Simulation summary

C₆H₉N₃S (P-1) was studied in r2SCAN+rVV10, where its conduction-band density-of-states effective mass equals 4.6 m_0, its conduction-band effective DOS at 300 K equals 2.5e+20 per cm³, its splitting between the lowest and second-lowest conduction bands equals 0.05 eV, its hole density-of-states effective mass equals 20 m_0, its effective DOS Nv (T = 300 K) equals 2.3e+21 per cm³ and its valence-band separation Ev1 − Ev2 equals 0.00 eV.
Within r²SCAN, Ta3RhAl2C (Fd-3m) is found to have an electric field gradient (EFG) Vzz at aluminum nuclei of 0.52 ×10²¹ V/m², a ηQ(Al) of 0.00, an absolute value of eQV_zz/h at the aluminum nucleus of 1.86 MHz, a highest Al NQR frequency of 0.558 MHz, an electric field gradient (EFG) Vzz at carbon nuclei of -0.38 ×10²¹ V/m² and a ηQ(C) of 0.00.
Within r2SCAN+U+rVV10, C₂₀H₂₈CoNa₂O₂₆ (P-1) is found to have an effective electron mass in the a direction of 2.3 m_0 and an effective mass of electrons along the ab-plane normal of 36 m_0.
Within r²SCAN, BaCu6As4 (I4/mmm) is found to have a volume-normalised absorption cross-section of a small spherical particle in water over 400–700 nm of 28 μm²/μm³ and a volume-normalised absorption cross-section of a small spherical particle in water over 700–1350 nm of 6.0 μm²/μm³.
ErCu(TeO₃)₂Br (P2₁/c) was studied in r²SCAN (remark: 4f levels left out), where its calculated minimum vertical gap between the valence and conduction bands equals 1.84 eV.
HgGeTeO₆ (P312) was studied in r²SCAN, where its electric field gradient (EFG) Vzz at oxygen nuclei equals -11.3 ×10²¹ V/m², its ηQ(O) equals 0.69, its absolute value of eQV_zz/h at the oxygen nucleus equals 7.00 MHz and its highest O NQR frequency equals 1.95 MHz.
V₂Mo₃Al (C2/m) was studied in r²SCAN, where its CIE L* equals 81, its a* coordinate in CIELAB color space equals 1, its b* value equals 1 and its C* (CIELAB color) equals 2.
Fe₂NbGe (Fm-3m) was studied in r²SCAN, where its volume scaling exponent of the magnetic moment equals 2.36 and its bulk modulus (K) equals 174 GPa.
Within HSE06, KNaZnCl4 (P21/m) is found to have a calculated energy gap of 5.96 eV.
BaAl₂O(BO₃)₂ (R32) was studied in r²SCAN, where its conduction-band effective mass equals 0.55 m_0.
FeNbO3F (P21/m) was studied in r2SCAN+U, where its average on-site plus induced spin moment μs per Fe equals 4 μ_B.
CaBiMnO₅ (P2₁/c) was studied in r2SCAN+U, where its conduction-band density-of-states effective mass equals 2.0 m_0, its conduction-band effective DOS at 300 K equals 7e+19 per cm³, its E(next same-spin CB) − E(lowest CB) equals 0.00 eV, its separation between Ec↑ and Ec↓ equals 0.82 eV, its hole effective mass equals 3.8 m_0 and its hole density-of-states effective mass equals 3.4 m_0.
Within r²SCAN, Ag3AuO2 (R-3m) is found to have a conduction-band density-of-states effective mass of 2.5 m_0, a conduction-band effective DOS at 300 K of 1e+20 per cm³, a splitting between the lowest and second-lowest conduction bands of 1.56 eV, a hole effective mass of 0.61 m_0, a hole density-of-states effective mass of 1.3 m_0 and an effective DOS Nv (T = 300 K) of 3.8e+19 per cm³.
Within r²SCAN, LiLa₂AsO₆ (C2/m) is found to have a hole effective mass at 11° from the a axis of 1.4 m_0, an effective hole mass parallel to b of 1.7 m_0 and a hole effective mass at 11° from the normal to the ab plane of 3.7 m_0.
Na₂MnNpTe₄ (P2/m) was studied in r2SCAN+rVV10, where its Mn 3d orbital occupancy per atom equals 5.3, its occupied Mn 3d band centre relative to EF equals -3.47 eV, its Np 6d orbital occupancy per atom equals 2.2, its Np 5f orbital occupancy per atom equals 4.1, its occupied Np 5f band centre relative to EF equals -0.84 eV and its Te 5s orbital occupancy per atom equals 1.8.
Within r²SCAN, SrMgZn2In2 (P-3m1) is found to have an interband imaginary permittivity ε″ at 0.5 eV of 46, an interband imaginary permittivity ε″ at 0.75 eV of 29, an interband imaginary permittivity ε″ at 1 eV of 20, an interband imaginary permittivity ε″ at 1.25 eV of 17, an interband imaginary permittivity ε″ at 1.5 eV of 41 and an interband imaginary permittivity ε″ at 2 eV of 30.
Ca₂ZnSn₂ (C2/m) was studied in r²SCAN (remark: metallic, and in good metals electrons carry most of the heat), where its Pugh's ductility index (B/G) equals 1.57, its speed of longitudinal sound waves equals 4.23 km/s, its transverse acoustic velocity equals 2.49 km/s, its average speed of sound equals 2.76 km/s, its Debye temp. equals 275 K and its minimum lattice thermal conductivity equals 0.58 W/mK.
Y₂IrSe (R-3m) was studied in r²SCAN, where its N_4d(EF) of Y in states/(eV·Y atom) equals 0.74, its N_5d(EF) of Ir in states/(eV·Ir atom) equals 0.19 and its N_4p(EF) of Se in states/(eV·Se atom) equals 0.14.
Cu₂Mn₃Ti(PO₄)₆ (P1) was studied in r2SCAN+U, where its bulk modulus K equals 99 GPa.
Within r²SCAN, Co₂HfIn (Fm-3m) is found to have a D(EF) of 0.27 per eV per atom.
W₅Al (Cmmm) was studied in r²SCAN, where its interband imaginary permittivity ε″ at 0.5 eV equals 60, its interband imaginary permittivity ε″ at 0.75 eV equals 50, its interband imaginary permittivity ε″ at 1 eV equals 41, its interband imaginary permittivity ε″ at 1.25 eV equals 32, its interband imaginary permittivity ε″ at 1.5 eV equals 27 and its interband imaginary permittivity ε″ at 2 eV equals 34.
Within r²SCAN, ScPtB₄ (Pbam) is found to have a CIE L* of 69, an a* coordinate in CIELAB color space of 0.00, a b* value of -3 and a C* (CIELAB color) of 3.
Within r²SCAN, La₂MgRu₂ (C2/c) is found to have a shear elastic modulus of 25.9 GPa, a Young's modulus of 68.3 GPa, a Poisson's ratio (μ) of 0.32, a density of 7.18 g cm⁻³, a bulk modulus (K) of 61.3 GPa and a universal anisotropy index A^U of 0.85.
Within r²SCAN, Na₅Y₄Si₄O₁₆F (I-4) is found to have an average atomic basin volume of sodium from Bader analysis of 8.5 Å3, an average atomic basin volume of yttrium from Bader analysis of 11.9 Å3, an average atomic basin volume of silicon from Bader analysis of 2.7 Å3, an average atomic basin volume of oxygen from Bader analysis of 15.5 Å3 and an average atomic basin volume of fluorine from Bader analysis of 11.9 Å3.
Ba₁₃Ca₂ (P-1) was studied in r²SCAN, where its Ba 5p orbital occupancy per atom equals 6.0 and its occupied Ba 5p band centre relative to EF equals -14.71 eV.
Within r²SCAN, Na₂Ni₂TiS₄ (C2/m) is found to have an average on-site plus induced spin moment μs per Ni of 0.91 μ_B and an average on-site plus induced spin moment μs per Ti of 0.20 μ_B.
Within r²SCAN, La₆AgAu (I4/mmm) is found to have an average atomic basin volume of lanthanum from Bader analysis of 33.0 Å3, an average atomic basin volume of silver from Bader analysis of 30.7 Å3 and an average atomic basin volume of gold from Bader analysis of 34.2 Å3.
Within r²SCAN, Y6RuS4 (Cmcm) is found to have an average Bader charge of Y of 1.59 e, an average Bader charge of Ru of -2.98 e and an average Bader charge of S of -1.65 e.
Within HSE06, BGGSe (BaGa₂GeSe₆) (C2/c) is found to have a calculated energy gap of 2.28 eV. Experimentally, BaGa2GeSe6 (R3) has a band gap of 2.81 eV.
La5Pb3P (P63/mcm) was studied in r²SCAN, where its V/N equals 32.9 A^3/atom.
Ba6PtAgAu2 (R3) was studied in r²SCAN, where its ρλ along the worst axis equals 51.2 ×10⁻¹⁶ Ω m².
MgPd₅Al₆ (Cmmm) was studied in r²SCAN, where its ρλ along the worst axis equals 14.0 ×10⁻¹⁶ Ω m².